DFT results

With mBEEF, we obtain for Ti at the Ag position (TiAg) in L12 Pt3Ag (1 out of 8) an electronic density of states near the Fermi level (within about 0.4 eV) of 0.813 states/eV per atom.
With r2SCAN, we obtain for Zn at the Al position (ZnAl) (8-fold site) in BaGa4Al3 (P4/mmm) (dopant: Zn, 8.33%) an electronic density of states near the Fermi level (within about 0.4 eV) of 0.263 states/eV per atom.
Calculations on a neutral native Ni interstitial (Ni_i) in Hf2Ni3CuAl2 (P3m1) (calculated in a cell of 32 atoms) with PBEsol yield an electronic density of states near the Fermi level (within about 0.4 eV) of 0.557 states/eV per atom.
Calculations on Ni6Au2Sn4BiSb (P1) with GAM yield an electronic density of states near the Fermi level (within about 0.4 eV) of 0.490 states/eV per atom.
Calculations on neutral antisite Mg on the La sublattice (MgLa) (13-fold site) in SrMg4La5 (P4/mmm) (calculated in a cell of 40 atoms) with r2SCAN yield an electronic density of states near the Fermi level (within about 0.4 eV) of 1.099 states/eV per atom.
With PBEsol, we obtain for Ti substituting for V (6-fold site) in V3Mo3B4 (C2) (1 in 9) an electronic density of states near the Fermi level (within about 0.4 eV) of 0.436 states/eV per atom.
With r²SCAN+SOC, we obtain for As substituting for P (5-fold site) in MoP2 (Cmc21) (6.25% As) an electronic density of states near the Fermi level (within about 0.4 eV) of 0.168 states/eV per atom.
Calculations on Ag at the Pd position (AgPd) in La2CoPdC (P4/mmm) (1 out of 6) with r²SCAN-L yield an electronic density of states near the Fermi level (within about 0.4 eV) of 0.559 states/eV per atom.
With MS-PBEl, we obtain for Si substituting for Ge in La3In4Ge (I4/mcm) (1 in 4) an electronic density of states near the Fermi level (within about 0.4 eV) of 0.623 states/eV per atom.
With r2SCAN, we obtain for a neutral native N interstitial (N_i) in W3CrCN3 (P3m1) (calculated in a cell of 32 atoms) an electronic density of states near the Fermi level (within about 0.4 eV) of 0.436 states/eV per atom.
With PBEsol, we obtain for a neutral Sr vacancy (site 2 of 2) in Sr3HfNb2O9 (P4/mmm) (30-atom cell) an electronic density of states near the Fermi level (within about 0.4 eV) of 0.167 states/eV per atom.
Calculations on Pt6Cu5Al (Cmmm) with HSE06 yield an electronic density of states near the Fermi level (within about 0.4 eV) of 0.327 states/eV per atom.
With PBEsol, we obtain for Ta substituting for As in Ag3AsO4 (P-43n) (1 in 4) an electronic density of states near the Fermi level (within about 0.4 eV) of 0.308 states/eV per atom.
With r2SCAN, we obtain for neutral antisite La on the Mg sublattice (LaMg) in MgLaPt4Al2 (R-3m) (calculated in a cell of 32 atoms) an electronic density of states near the Fermi level (within about 0.4 eV) of 0.387 states/eV per atom.
Calculations on Sc8P3S4 (C2/m) with r²SCAN+rVV10 yield an electronic density of states near the Fermi level (within about 0.4 eV) of 0.397 states/eV per atom.
With r²SCAN+SOC, we obtain for a neutral Ti vacancy (VTi) (11-fold site) in Ti6AuAs2 (P31m) (calculated in a cell of 27 atoms) (remark: doubtful: a label or description may not fit the structure that was computed) an electronic density of states near the Fermi level (within about 0.4 eV) of 0.839 states/eV per atom.
With r2SCAN, we obtain for Cr substituting for V (8-fold site) in V7Sn (I4/mmm) (1 in 28) an electronic density of states near the Fermi level (within about 0.4 eV) of 1.081 states/eV per atom.
With vdW-DF2, we obtain for Pt at the Pd position (PtPd) (next to 2 Co, 5 Ni and 5 Pd) in Co2Pd3Ni3 (Cm) (1 out of 9) an electronic density of states near the Fermi level (within about 0.4 eV) of 1.334 states/eV per atom, a spin polarisation near the Fermi level of -60.02 %, a total magnetic moment per cell of 19.07 μ_B and a highest spin moment of any atom of 1.805 μ_B.
With r2SCAN, we obtain for YPd2Zn4 (P42/mnm) an electronic density of states near the Fermi level (within about 0.4 eV) of 0.347 states/eV per atom.
With AM05, we obtain for La9ScSn2 (P4/mmm) an electronic density of states near the Fermi level (within about 0.4 eV) of 1.362 states/eV per atom.
Calculations on a neutral Ti-on-Al antisite (site 4 of 6) in Ti3TaPt2Al6 (Imm2) (24-atom cell) with PBEsol (remark: doubtful: the average over energy may be far from the value at the Fermi level itself, and can even change the other way) yield an electronic density of states near the Fermi level (within about 0.4 eV) of 0.723 states/eV per atom.
With vdW-DF-cx, we obtain for Ni at the Cr position (NiCr) in CrWN2 (Cm) (1 out of 8) an electronic density of states near the Fermi level (within about 0.4 eV) of 0.396 states/eV per atom, a spin polarisation near the Fermi level of -2.07 %, a total magnetic moment per cell of 2.757 μ_B and a highest spin moment of any atom of 2.382 μ_B.
With HSEsol, we obtain for Pd13Sn2 (P-1) an electronic density of states near the Fermi level (within about 0.4 eV) of 0.641 states/eV per atom.
With r2SCAN, we obtain for MnFeCo20Ni2 (Amm2) an electronic density of states near the Fermi level (within about 0.4 eV) of 0.801 states/eV per atom, a spin polarisation near the Fermi level of -67.76 % and a highest spin moment of any atom of 3.156 μ_B.
Calculations on Ba3Ge2Te6 (I4/mmm) with PBEsol yield an electronic density of states near the Fermi level (within about 0.4 eV) of 0.276 states/eV per atom.
With r²SCAN+rVV10, we obtain for AgCu2Al4 (I4mm) an electronic density of states near the Fermi level (within about 0.4 eV) of 0.331 states/eV per atom.
Calculations on Ag2CuAl4 (Cm) with LDA yield an electronic density of states near the Fermi level (within about 0.4 eV) of 0.315 states/eV per atom.
With WC, we obtain for neutral antisite Ag on the Pd sublattice (AgPd) (site 3 of 3) in Ca2Pd4AgSb3 (P-4m2) (calculated in a cell of 30 atoms) an electronic density of states near the Fermi level (within about 0.4 eV) of 0.427 states/eV per atom.
Calculations on a neutral Sc vacancy (VSc) (site 1 of 2) in Sc6Ge2PTe3 (C2/m) (calculated in a cell of 36 atoms) with OFR2 yield an electronic density of states near the Fermi level (within about 0.4 eV) of 0.249 states/eV per atom.
With r2SCAN, we obtain for Au at the Fe position (AuFe) in WFeCo2 (P4/mmm) (1 out of 8) an electronic density of states near the Fermi level (within about 0.4 eV) of 0.775 states/eV per atom.
Calculations on a neutral Ag vacancy (VAg) (next to 2 Ag, 4 Cu, 2 Ni and 4 Sn) in Ag2Cu3NiSn2 (Pm) (calculated in a cell of 32 atoms) with LDA yield an electronic density of states near the Fermi level (within about 0.4 eV) of 0.395 states/eV per atom.
Calculations on TaNb6In (Pm-3) with r²SCAN+SOC yield an electronic density of states near the Fermi level (within about 0.4 eV) of 0.938 states/eV per atom.